Calculated properties

hexagonal sodium phosphide by HSEsol → formation energy -0.39 eV/atom; vs measured: formation enthalpy -32 kcal/mol (Na3As type)
half-Heusler MgCuBi (space group F-43m) by DFT (r2SCAN) → formation energy -0.15 eV/atom
ZnFeInO4 (space group R3m) by r2SCAN+U+rVV10 → gain of a spin spiral over the lowest collinear order 13.7 meV per magnetic atom, twist of the spin spiral 361 ° per nm, period of the spin spiral 10 Å, angle from collinear of the spiral's nearest spins that turn 60 °
AgBa2SbO6 (space group #87) by r2SCAN+rVV10 → net magnetic moment 0.00 μB/atom
BaPdZnP2 (space group #119) by DFT (r2SCAN) → bulk modulus 67 GPa
BaBiO2Cl (space group #63) by HSE06+D3 → net magnetic moment 0.00 μB/atom
CsPCl6 (space group R-3m) by r2SCAN, harmonic → lowest optical phonon at Γ (negative if imaginary) by r2SCAN -36 cm⁻¹, highest phonon at Γ without the LO shift by r2SCAN 410 cm⁻¹, lowest phonon among the waves that double the cell (negative if imaginary) by r2SCAN -15 cm⁻¹, most imaginary phonon (negative, or 0 if there is none) by r2SCAN -36 cm⁻¹, top of the phonon spectrum by r2SCAN 463 cm⁻¹
ZrTiAs (space group #139) by DFT (r2SCAN) → shear modulus 77 GPa, Young's modulus 197 GPa